ωB97M-V//ωB97X-D3(BJ) gives the gas-phase dissociation BH(OiPr)⁺ → B(OiPr)⁺ + H (remark: not checked against measurements) a ΔE of dissociation at 0 K of 5.01 eV.
HSE06 on r2SCAN+rVV10 geometries predicts that a 5-layer stack of MoS2 in AbA BcB CbC AcA CaC stacking (sites lettered from the bottom, anions in capitals) (remark: not checked against measurements) has an absolute Γ-point VBM position (referenced to the vacuum above) of -5.726 eV, a fraction of the VBM state localized on layer 1 from the bottom of 6 %, a fraction of the VBM state localized on layer 2 from the bottom of 30 %, a fraction of the VBM state localized on layer 3 from the bottom of 40 %, a fraction of the VBM state localized on layer 4 from the bottom of 20 % and a fraction of the VBM state localized on layer 5 from the bottom of 3 %.
LAK on r2SCAN geometries predicts that an O atom (bonded to 1 Ga and 3 Zn at 1.87 to 2.08 Å) in amorphous Ga-Zn oxide (Ga:Zn = 1:1) (defect-free, quenched sample 1) (remark: such values missed their lab check; a learned potential made the glass) has a C_Q(¹⁷O) of 2.94 MHz.
r2SCAN gives an O atom (bonded to 1 In, 1 Ga and 2 Zn at 1.87 to 2.20 Å) in amorphous InGaZnO4 (cooled at 270 K/ps) (defect-free, quenched sample 1) (remark: such values missed their lab check; a learned potential made the glass) a C_Q(¹⁷O) of -2.18 MHz and an EFG asymmetry parameter η of 0.74.